Simulation summary

HSE06 hybrid DFT gives MoCu5 (P4/mmm, no. 123) a density of electronic states g(E) within roughly 0.2 eV on either side of the Fermi level of 0.401 states/eV per atom.
DFT (PBEsol) gives a (10-11)-oriented Sr4Pt2Au surface (R-3m, no. 166) (8.8 Å film) a density of electronic states g(E) within roughly 0.2 eV on either side of the Fermi level of 0.716 states/eV per atom.
DFT (PBEsol) predicts that a (010)-oriented La2ZnIrO6 surface (P2_1/c, no. 14) (8.6 Å film) (remark: doubtful: two programs disagree under PBEsol) has a density of electronic states g(E) within roughly 0.2 eV on either side of the Fermi level of 0.411 states/eV per atom and a spin polarization near EF of -69.19 %.
BEEF-vdW gives IrCo3Ni (R3m, no. 160) a density of electronic states g(E) within roughly 0.2 eV on either side of the Fermi level of 1.277 states/eV per atom, a spin polarization near EF of -42.45 % and a largest atomic spin magnetic moment of 1.732 μB.
DFT (PBEsol) predicts that a (010)-oriented La8AuZn2 surface (C2/m, no. 12) (7.8 Å film) has a density of electronic states g(E) within roughly 0.2 eV on either side of the Fermi level of 1.435 states/eV per atom.
vdW-DF-cx predicts that TaWMo2 (Imm2, no. 44) has a density of electronic states g(E) within roughly 0.2 eV on either side of the Fermi level of 0.437 states/eV per atom and an average Fermi velocity of 7.432 10⁵ m/s.
DFT (PBEsol) gives a film with its surfaces parallel to the (110) planes of Ca4Al2N (about 8 Å thick (on the ordered crystal's own axes)) a density of electronic states g(E) within roughly 0.2 eV on either side of the Fermi level of 0.465 states/eV per atom.
r2SCAN meta-GGA gives the (010) surface of Co5PdNi6 (Cmmm) (5.2 Å film) a density of electronic states g(E) within roughly 0.2 eV on either side of the Fermi level of 0.963 states/eV per atom, a spin polarization near EF of -70.64 % and a largest atomic spin magnetic moment of 2.172 μB.
AM05 predicts that the (100) surface of YZnRhGe2 (I-4m2) (6.0 Å film) (remark: doubtful) has a density of electronic states g(E) within roughly 0.2 eV on either side of the Fermi level of 0.567 states/eV per atom.
MGGAC predicts that the (001) surface of CaCu2In (Pmma) (21.5 Å film) has a density of electronic states g(E) within roughly 0.2 eV on either side of the Fermi level of 0.471 states/eV per atom.
HSE06 hybrid DFT gives Mg5ZnGa4 (P4/mmm) a density of electronic states g(E) within roughly 0.2 eV on either side of the Fermi level of 0.299 states/eV per atom.
WC gives a film with its surfaces parallel to the (110) planes of W2PtPd3 (about 9 Å thick (on the ordered crystal's own axes), with Ag for the outermost Pd) a density of electronic states g(E) within roughly 0.2 eV on either side of the Fermi level of 0.601 states/eV per atom.
r2SCAN+D3(BJ) predicts that a (11-20)-oriented Mg2YPd4Al surface (R-3m, no. 166) (11.3 Å film) has a density of electronic states g(E) within roughly 0.2 eV on either side of the Fermi level of 0.456 states/eV per atom.
DFT (PBEsol) predicts that the (100) surface of Ti5IrGa2 (I4/mmm) (11.3 Å film) has a density of electronic states g(E) within roughly 0.2 eV on either side of the Fermi level of 1.066 states/eV per atom.
r2SCAN meta-GGA gives WIr2Al (P4/mmm) a density of electronic states g(E) within roughly 0.2 eV on either side of the Fermi level of 0.207 states/eV per atom and an average Fermi velocity of 9.220 10⁵ m/s.
HSE06 hybrid DFT gives a (010)-oriented MgPt2Si2 surface (C2/m, no. 12) (6.8 Å film) a density of electronic states g(E) within roughly 0.2 eV on either side of the Fermi level of 0.346 states/eV per atom.
HSE12 gives a (110)-oriented HfTa5Mo4 surface (P4/mmm, no. 123) (6.8 Å film) a density of electronic states g(E) within roughly 0.2 eV on either side of the Fermi level of 0.687 states/eV per atom.
TM gives a (11-20)-oriented Mg6Pd2Zn surface (P-3m1, no. 164) (9.2 Å film) (remark: doubtful) a density of electronic states g(E) within roughly 0.2 eV on either side of the Fermi level of 0.389 states/eV per atom.
r2SCAN+D3(BJ) predicts that an atomically thin sheet of MoVS4 (C2/m, no. 12) (1 layer) has a density of electronic states g(E) within roughly 0.2 eV on either side of the Fermi level of 0.472 states/eV per atom.
DFT (PBEsol) gives a (110)-oriented AuAgSb surface (F-43m, no. 216) (9.1 Å film) (remark: doubtful) a density of electronic states g(E) within roughly 0.2 eV on either side of the Fermi level of 0.388 states/eV per atom.
DFT (PBEsol) gives the (101) surface of Hf5MnSb2 (I4/mcm) (4.9 Å film) a density of electronic states g(E) within roughly 0.2 eV on either side of the Fermi level of 0.995 states/eV per atom and a largest atomic spin magnetic moment of 0.000 μB.
vdW-DF-C09 predicts that a (100)-oriented CoPt2Cu surface (I4/mmm, no. 139) (3.8 Å film) has a density of electronic states g(E) within roughly 0.2 eV on either side of the Fermi level of 1.285 states/eV per atom, a spin polarization near EF of -62.64 % and a largest atomic spin magnetic moment of 2.025 μB.
HISS predicts that a (110)-oriented HfTiTaPd surface (P4mm, no. 99) (4.6 Å film) has a density of electronic states g(E) within roughly 0.2 eV on either side of the Fermi level of 0.476 states/eV per atom.
SCAN+rVV10 predicts that the (001) surface of Mg3ZnIn (C2/m) (9.3 Å film) has a density of electronic states g(E) within roughly 0.2 eV on either side of the Fermi level of 0.378 states/eV per atom.
DFT-LDA gives a (110)-oriented Ti2InGa surface (P4/mmm, no. 123) (8.1 Å film) a density of electronic states g(E) within roughly 0.2 eV on either side of the Fermi level of 1.112 states/eV per atom.
HSE06 hybrid DFT predicts that a (10-10)-oriented Ca3PdIn3Sn2 surface (P-62m, no. 189) (19.6 Å film) (remark: doubtful) has a density of electronic states g(E) within roughly 0.2 eV on either side of the Fermi level of 0.369 states/eV per atom.
vdW-DF-cx gives a (010)-oriented YHf5N6 surface (C2/m, no. 12) (9.6 Å film) a density of electronic states g(E) within roughly 0.2 eV on either side of the Fermi level of 0.429 states/eV per atom.
r2SCAN meta-GGA gives the (001) surface of ScGe2 (Cmcm) (3.8 Å film) a density of electronic states g(E) within roughly 0.2 eV on either side of the Fermi level of 0.190 states/eV per atom.
r2SCAN meta-GGA predicts that a (111) film of Pd6Zn2B (about 9 Å thick (on the ordered crystal's own axes)) (remark: doubtful) has a density of electronic states g(E) within roughly 0.2 eV on either side of the Fermi level of 0.246 states/eV per atom.
DFT-LDA predicts that an atomically thin sheet of TaW2S6 (Cm, no. 8) (1 layer) has a density of electronic states g(E) within roughly 0.2 eV on either side of the Fermi level of 0.308 states/eV per atom.
DFT (PBEsol) gives the (001) surface of FeCu8 (I4/mmm) (3.5 Å film) (remark: not the ground state; doubtful) a density of electronic states g(E) within roughly 0.2 eV on either side of the Fermi level of 0.753 states/eV per atom.
r2SCAN meta-GGA gives a film with its surfaces parallel to the (001) planes of Au2SnBi (about 8 Å thick ({10-10} on the underlying hexagonal axes), with In for the outermost Bi) a density of electronic states g(E) within roughly 0.2 eV on either side of the Fermi level of 0.435 states/eV per atom.